Crystal & Space group & Case & Functional & Remark & Result & experiment \\
\hline
D022 TiAl3 & - & - & DFT (PBEsol) & - & lowest zone-center optical phonon frequency (negative if imaginary) 202.7 cm^-1 & - \\
tetragonal ZrO2 & - & under 7.5 GPa & optB88-vdW & - & computed band gap 4.0 eV & ZrO2 (tetragonal, P42/nmc) at ambient pressure: band gap 5.8 eV \\
AgInCuSn & #6 & - & PET-OMAD-S (machine-learned potential) & - & arithmetic mean of the Voigt and Reuss shear moduli 12.68 GPa; isotropic Young's modulus in the Voigt–Reuss–Hill (VRH) scheme 35.82 GPa; ν_VRH 0.412; isotropic aggregate VP 3.133 km/s; transverse acoustic velocity vT in polycrystalline form 1.212 km/s; elastic Debye temperature θD 152.1 K & - \\
SrAg2O2 & #141 & - & MACE-MPA-0 (machine-learned potential) & - & average volume per atom 18 Å³ per atom & - \\
ZrNBr & #59 & - & HSE06@PBE & - & computed lowest direct bandgap 3.105 eV & - \\
elpasolite K2NaAlF6 & - & - & DFT (PBEsol) & doubtful & lowest zone-center optical phonon frequency (negative if imaginary) 46.81 cm^-1 & - \\
CdMn4S5 & #166 & biaxial ε∥ = -0.75%, (0001) plane & PW91 & - & magnetization M 1.7 μ_B/atom & - \\
Ge7Sn & P3m1 & +1% biaxial strain in the (0001) plane & DFT (PBEsol) & - & εzz (z normal to the (0001) plane) -0.479 % & - \\
wurtzite AlSb & #186 & - & PBE+D3(BJ) & - & c33 112.9 GPa; c44 22.56 GPa & - \\
Au3Ag2In2Bi3 & #12 & - & DFT (PBEsol) & - & average volume per atom 24 Å³ per atom & - \\
TaMoS4 & - & sheet, -0.8% biaxial strain in its plane & DFT (PBEsol) & - & density of states within about 0.2 eV of the Fermi energy 0.469 states/eV per atom; energy difference ΔE with respect to the unstrained lattice 2.224 meV/atom; average in-plane stress σ2D (+ tensile, − compressive) -1.302 N/m & - \\
TlGaSb2 & #123 & - & PET-OMat-S (machine-learned potential) & doubtful: it relaxed to a cell whose proportions differ from the given one's by over 8% & formation enthalpy 0.1 eV atom⁻¹ & - \\
Sr2HfPbO6 & #123 & - & r2SCAN+rVV10 & - & electron effective mass 0.24 mₑ & - \\
TiPtSi & #62 & biaxial ε∥ = +2%, (001) plane & DFT (PBEsol) & - & average volume per atom 15 Å³ per atom & - \\
Mn3Pt & #194 & - & DFT-LDA & - & a-axis lattice constant 5.115 angstrom; unit-cell edge length c 3.964 angstrom; density 13.31 g/cm^3; average nearest-neighbor distance 2.380 angstrom; minimum distance from Mn to its nearest neighbors 2.322 angstrom; distance from Mn to its farthest first-shell neighbor 2.793 angstrom & - \\
LaYPt4Ga4 & #99 & under 4 GPa & DFT (PBEsol) & - & average volume per atom 18 Å³ per atom & - \\